- thermal ALD of TiSi2 on Si-terminated C49-TiSi2(021) (axes a < c < b) from TiBr4, then SiH3N(CH3)2, doses: 10 Pa for 2 s then 100 Pa for 10 s, with 5 s purges: a mean-field microkinetic model on r²SCAN+rVV10//rev-vdW-DF2 (worse than guessing on published processes) (remark: this model missed its lab check; some by-products' volatility is assumed; no growth of TiSi2, with solid C favoured; that may be false, as this functional puts deposition too far uphill) net growth per cycle (GPC) of Si at 200 °C 0.00 atoms/nm², net growth per cycle (GPC) of Ti at 200 °C 0.00 atoms/nm², net growth per cycle (GPC) of Si at 300 °C 0.00 atoms/nm², net growth per cycle (GPC) of Ti at 300 °C 0.00 atoms/nm², net growth per cycle (GPC) of Si at 400 °C 0.0055 atoms/nm², net growth per cycle (GPC) of Ti at 400 °C 0.00 atoms/nm²